Relaxed structures from a DFT study of the etch step CHF3(g) → CHF2 (on 1 Ni) + F (on 3 Ni) (CHF3 breaking its C-F bond) on bare Ni(111)

They can include metastable forms and reference structures, such as a clean host or a free molecule. Learned potentials proposed many of the starting structures, and made any amorphous part.

A slab (CF3HNi64, net moment 50.6 μB), relaxed in r2SCAN+rVV10 with the first 32 atoms held:
69
Lattice="9.8011 0 0 -4.9006 8.488 0 0 0 25" pbc="T T F"
Ni 0 1.415 6
Ni 2.45 1.415 6
Ni 4.901 1.415 6
Ni 7.351 1.415 6
Ni -1.225 3.537 6
Ni 1.225 3.537 6
Ni 3.675 3.537 6
Ni 6.126 3.537 6
Ni -2.45 5.659 6
Ni 0 5.659 6
Ni 2.45 5.659 6
Ni 4.901 5.659 6
Ni -3.675 7.781 6
Ni -1.225 7.781 6
Ni 1.225 7.781 6
Ni 3.675 7.781 6
Ni 1.225 0.707 8.001
Ni 3.675 0.707 8.001
Ni 6.126 0.707 8.001
Ni 8.576 0.707 8.001
Ni 0 2.829 8.001
Ni 2.45 2.829 8.001
Ni 4.901 2.829 8.001
Ni 7.351 2.829 8.001
Ni -1.225 4.951 8.001
Ni 1.225 4.951 8.001
Ni 3.675 4.951 8.001
Ni 6.126 4.951 8.001
Ni -2.45 7.073 8.001
Ni 0 7.073 8.001
Ni 2.45 7.073 8.001
Ni 4.901 7.073 8.001
Ni -1.219 2.117 9.994
Ni 1.231 2.118 9.994
Ni 3.681 2.118 9.994
Ni 6.132 2.118 9.994
Ni -2.444 4.24 9.993
Ni 0.006 4.24 9.99
Ni 2.457 4.24 9.993
Ni 4.907 4.241 9.994
Ni -3.669 6.363 9.994
Ni -1.22 6.363 9.99
Ni 1.232 6.363 9.99
Ni 3.683 6.363 9.993
Ni -4.894 8.484 9.994
Ni -2.445 8.485 9.993
Ni 0.006 8.484 9.993
Ni 2.457 8.484 9.993
Ni 0.007 1.411 11.979
Ni 2.457 1.412 11.98
Ni 4.907 1.41 11.98
Ni 7.357 1.409 11.98
Ni -1.218 3.531 11.976
Ni 1.233 3.533 11.977
Ni 3.683 3.533 11.979
Ni 6.134 3.532 11.979
Ni -2.443 5.654 11.977
Ni 0.008 5.654 11.962
Ni 2.46 5.654 11.975
Ni 4.91 5.655 11.98
Ni -3.667 7.777 11.979
Ni -1.218 7.777 11.975
Ni 1.232 7.777 11.977
Ni 3.683 7.776 11.979
H 0.043 5.698 14.248
C 0.027 5.678 15.348
F 0.671 4.597 15.8
F -1.234 5.642 15.792
F 0.623 6.77 15.838

A slab (CF3HNi64, net moment 50.6 μB), relaxed in r2SCAN+rVV10 with the first 32 atoms held:
69
Lattice="9.8011 0 0 -4.9006 8.488 0 0 0 25" pbc="T T F"
Ni 0 1.415 6
Ni 2.45 1.415 6
Ni 4.901 1.415 6
Ni 7.351 1.415 6
Ni -1.225 3.537 6
Ni 1.225 3.537 6
Ni 3.675 3.537 6
Ni 6.126 3.537 6
Ni -2.45 5.659 6
Ni 0 5.659 6
Ni 2.45 5.659 6
Ni 4.901 5.659 6
Ni -3.675 7.781 6
Ni -1.225 7.781 6
Ni 1.225 7.781 6
Ni 3.675 7.781 6
Ni 1.225 0.707 8.001
Ni 3.675 0.707 8.001
Ni 6.126 0.707 8.001
Ni 8.576 0.707 8.001
Ni 0 2.829 8.001
Ni 2.45 2.829 8.001
Ni 4.901 2.829 8.001
Ni 7.351 2.829 8.001
Ni -1.225 4.951 8.001
Ni 1.225 4.951 8.001
Ni 3.675 4.951 8.001
Ni 6.126 4.951 8.001
Ni -2.45 7.073 8.001
Ni 0 7.073 8.001
Ni 2.45 7.073 8.001
Ni 4.901 7.073 8.001
Ni -1.218 2.118 9.993
Ni 1.231 2.119 9.991
Ni 3.682 2.118 9.994
Ni 6.132 2.118 9.996
Ni -2.443 4.241 9.993
Ni 0.007 4.24 9.993
Ni 2.456 4.24 9.992
Ni 4.907 4.24 9.994
Ni -3.669 6.362 9.994
Ni -1.218 6.361 9.99
Ni 1.231 6.362 9.994
Ni 3.682 6.362 9.994
Ni -4.894 8.484 9.994
Ni -2.445 8.485 9.99
Ni 0.007 8.486 9.995
Ni 2.457 8.484 9.996
Ni 0.009 1.409 11.978
Ni 2.455 1.409 11.972
Ni 4.908 1.413 11.986
Ni 7.362 1.41 11.977
Ni -1.216 3.532 11.977
Ni 1.233 3.531 11.977
Ni 3.682 3.534 11.977
Ni 6.135 3.535 11.976
Ni -2.442 5.655 11.978
Ni 0.006 5.653 11.977
Ni 2.458 5.653 11.978
Ni 4.909 5.653 11.981
Ni -3.665 7.776 11.981
Ni -1.221 7.774 11.965
Ni 1.233 7.775 11.983
Ni 3.685 7.775 11.979
H 3.432 0.03 14.82
F 4.832 1.463 14.923
F 0.396 7.837 15.113
C 4.357 0.277 15.347
F 4.16 0.355 16.663

A slab (CF3HNi64, net moment 50.6 μB), relaxed in r2SCAN+rVV10 with the first 32 atoms held:
69
Lattice="9.8011 0 0 -4.9006 8.488 0 0 0 25" pbc="T T F"
Ni 0 1.415 6
Ni 2.45 1.415 6
Ni 4.901 1.415 6
Ni 7.351 1.415 6
Ni -1.225 3.537 6
Ni 1.225 3.537 6
Ni 3.675 3.537 6
Ni 6.126 3.537 6
Ni -2.45 5.659 6
Ni 0 5.659 6
Ni 2.45 5.659 6
Ni 4.901 5.659 6
Ni -3.675 7.781 6
Ni -1.225 7.781 6
Ni 1.225 7.781 6
Ni 3.675 7.781 6
Ni 1.225 0.707 8.001
Ni 3.675 0.707 8.001
Ni 6.126 0.707 8.001
Ni 8.576 0.707 8.001
Ni 0 2.829 8.001
Ni 2.45 2.829 8.001
Ni 4.901 2.829 8.001
Ni 7.351 2.829 8.001
Ni -1.225 4.951 8.001
Ni 1.225 4.951 8.001
Ni 3.675 4.951 8.001
Ni 6.126 4.951 8.001
Ni -2.45 7.073 8.001
Ni 0 7.073 8.001
Ni 2.45 7.073 8.001
Ni 4.901 7.073 8.001
Ni -1.218 2.117 9.993
Ni 1.232 2.117 9.994
Ni 3.682 2.118 9.994
Ni 6.133 2.118 9.993
Ni -2.444 4.24 9.993
Ni 0.007 4.241 9.998
Ni 2.456 4.24 9.993
Ni 4.907 4.24 9.992
Ni -3.669 6.362 9.992
Ni -1.218 6.361 9.997
Ni 1.231 6.361 9.995
Ni 3.684 6.363 9.988
Ni -4.894 8.483 9.993
Ni -2.444 8.483 9.992
Ni 0.007 8.484 9.993
Ni 2.458 8.484 9.992
Ni 0.008 1.408 11.976
Ni 2.46 1.409 11.978
Ni 4.91 1.41 11.978
Ni 7.36 1.409 11.979
Ni -1.221 3.529 11.974
Ni 1.236 3.529 11.983
Ni 3.685 3.532 11.977
Ni 6.132 3.531 11.978
Ni -2.447 5.653 11.975
Ni 0.007 5.657 11.988
Ni 2.463 5.656 11.965
Ni 4.907 5.654 11.977
Ni -3.666 7.775 11.978
Ni -1.217 7.779 11.976
Ni 1.236 7.778 11.976
Ni 3.684 7.775 11.978
F -0.108 5.52 14.809
H 1.898 5.478 14.796
F 1.032 3.68 15.004
C 1.043 4.994 15.274
F 1.068 5.154 16.596
